Computed values

Q: What does HSE06 hybrid DFT give for KLuSe2 (R-3m)?
A: The calculated energy band gap is 2.86 eV.

Task: estimate the HSE06 hybrid DFT result for SiHBr (Pmmn).
Answer: calculated energy band gap 3.33 eV

Task: estimate the r2SCAN meta-GGA result for Ti2O3S (Cm).
Answer: calculated energy band gap 0.59 eV

Q: What does HSE06 hybrid DFT give for RbAl2TaO6 (R-3)?
A: The calculated energy band gap is 5.71 eV.

Task: estimate the HSE06 hybrid DFT result for tin monoxide (P2_13).
Answer: calculated energy band gap 2.92 eV
Experimentally, SnO (P4/nmm) has a band gap of 0.7 eV.

Task: estimate the HSE06+D3 result for AgHg4Te4I (Cm).
Answer: calculated energy band gap 0.77 eV

Task: estimate the HSE06 hybrid DFT result for ThSeS (P4_2/mmc).
Answer: calculated energy band gap 2.85 eV

Q: What does r2SCAN meta-GGA give for hafnium oxide (Pbcn)?
A: The calculated energy band gap is 5.29 eV.
In the lab, HfO2 (phase not stated) shows a band gap of 5.8 eV (approximate).

Task: estimate the r2SCAN meta-GGA result for Cs2SiCl4 (Cm).
Answer: calculated energy band gap 2.82 eV

Task: estimate the r2SCAN+U result for Ac2CoAlO6 (Fm-3m).
Answer: calculated energy band gap 2.39 eV

Q: What does r2SCAN+rVV10 give for Cd2At2IO9(IO3) (P2_1)?
A: The calculated energy band gap is 3.45 eV.

Q: What does HSE06 hybrid DFT give for MgS3 (Fdd2)?
A: The calculated energy band gap is 2.06 eV.

Q: What does r2SCAN meta-GGA give for BaBC3N3(CN) (C2/m)?
A: The calculated energy band gap is 3.53 eV.

Q: What does r2SCAN+rVV10 give for BiCl2F (Pnma)?
A: The calculated energy band gap is 3.43 eV.

Task: estimate the HSE06 hybrid DFT result for Li2GeBr4 (Fmm2).
Answer: calculated energy band gap 2.23 eV

Task: estimate the r2SCAN+rVV10 result for InBi2Te (R-3m).
Answer: calculated energy band gap 0.00 eV

Q: What does HSE06 hybrid DFT give for Sr2CdSb2 (Cmc2_1)?
A: The calculated energy band gap is 1.25 eV.

Q: What does HSE06 hybrid DFT give for Ca3Zn3Te2O12 (Ia-3d)?
A: The calculated energy band gap is 4.23 eV.

Task: estimate the r2SCAN+rVV10 result for K2I3Br (C2/m).
Answer: calculated energy band gap 1.99 eV

Q: What does HSE06 hybrid DFT give for antimony selenide (P-3m1)?
A: The calculated energy band gap is 0.75 eV.
In experiments on Sb2Se3 (Pnma), the band gap is 1.2 eV (300 K).

Q: What does DD-r2SCANH with spin-orbit coupling give for ordered BaHf0.5Zr0.5O3 (P4/mmm)?
A: The calculated energy band gap is 5.80 eV.

Task: estimate the DFT (PBEsol) result for ThRhSi2 (Cmcm).
Answer: calculated energy band gap 0.00 eV

Q: What does HSE06 hybrid DFT give for ordered K2Mg0.5Zn0.5O2 (I222)?
A: The calculated energy band gap is 3.98 eV.

Task: estimate the HSE06 hybrid DFT result for BaSrCaSeO6 (F-43m).
Answer: calculated energy band gap 4.48 eV